First-principles data

Formula; Theory; Al-F distance in the transition state (breaking bond) [Å]; Magnitude of the transition state's imaginary frequency (rigid slab) [cm-1]; Net Bader charge on the adsorbate in the transition state [e]; Zero-point correction to the forward barrier [eV]
surface reaction Al(N(CH₃)₂)F₂(ads) → Al(N(CH₃)₂)F(ads) + F(ads) on aluminum-terminated Al₃Ti(110); rev-vdW-DF2; 3.18; 118; -1.47; -0.03